r2SCAN+rVV10 with HSE06 band edges predicts that Cmc21 Ag2GeS3(010) on Cmcm InVO4(010) has a valence offset (film less substrate) of 3.70 eV and a conduction offset (film less substrate) of 0.677 eV.
r2SCAN+rVV10 with HSE06 band edges gives the Fm-3m MgSe(100)/Fm-3m Li3Sb(110) heterojunction a valence offset (film less substrate) of -1.63 eV and a conduction offset (film less substrate) of -0.126 eV.
r2SCAN+rVV10 with HSE06 band edges predicts that the R-3m RbTbSe2(10-11)/I-42d AgAlS2(110) heterojunction (remark: 4f levels left out) has a valence offset (film less substrate) of 0.509 eV and a conduction offset (film less substrate) of -0.144 eV.
r2SCAN+rVV10 with HSE06 band edges predicts that the I-42d CuBSe2(101)/Fm-3m CeO2(110) heterojunction has a valence offset (film less substrate) of 2.14 eV and a conduction offset (film less substrate) of 1.01 eV.